DFT results

Q: What does DFT-PBE give for the face-centered cubic Co (111) surface (film thickness 6.1 Å)?
A: The N(E) within ~0.2 eV of E_F is 1.266 states/eV per atom, the spin polarisation in the vicinity of the Fermi level is -77.31 % and the largest local spin magnetic moment μ_spin is 1.826 μ_B.

Q: What does DFT-r2SCAN give for Fe9Co7 in No. 221?
A: The N(E) within ~0.4 eV of E_F is 0.307 states/eV per atom, the spin polarisation in the vicinity of the Fermi level is -17.07 % and the largest local spin magnetic moment μ_spin is 2.979 μ_B.

Task: estimate the DFT-PBEsol result for the MnP-type PtSi (100) surface (film thickness 8.4 Å).
Answer: N(E) within ~0.2 eV of E_F 0.352 states/eV per atom

Q: What does PET-OMat-S (machine-learned potential) give for TaMo2WCN3 in P3m1?
A: The B_0 is 339 GPa.

Task: estimate the DFT-r2SCAN result for ordered Si0.5Sn0.5 in No. 156.
Answer: a-axis length 4.253 Å and unit-cell edge length c 10.40 Å

Task: estimate the PBE0@PBE result for the wurtzite ZnTe (10-10) surface in No. 186 (film thickness 11.3 Å).
Answer: conduction band minimum below the vacuum level 3.0 eV
Experimentally, ZnTe (cubic, F-43m) has an electron affinity of 3.53 eV (298 K).

Q: What does PET-OMat-S+D3(BJ) (machine-learned potential) give for C substituting for N (site 4 of 4) in In3Al2GaN6 in Cm (1 in 24)?
A: The substitution energy is 3.6 eV.

Q: What does DFT-PBE give for the orthorhombic NiGe (110) surface in No. 62 (film thickness 8.7 Å)?
A: The theoretical E_gap is 0.0 eV.

Q: What does DFT-PBE give for MoP in No. 194?
A: The formation energy is -0.6 eV per atom.

Q: What does revTPSS give for the NaCl-type CaSe (110) surface (film thickness 10.5 Å)?
A: The ionization energy is 4.3 eV.

Q: What does DFT-PBE give for the ordered Ga0.5Al0.5Sb (010) surface in No. 26 (film thickness 22.7 Å)?
A: The conduction band minimum below the vacuum level is 4.0 eV.

Task: estimate the DFT-PBEsol result for the (001) surface of Ta in Pm-3n (8.5 Å film).
Answer: surface energy per unit area 3.0 J m⁻²
Experiment gives Ta (bcc, Im-3m) a mean surface energy of 2.8 J/m².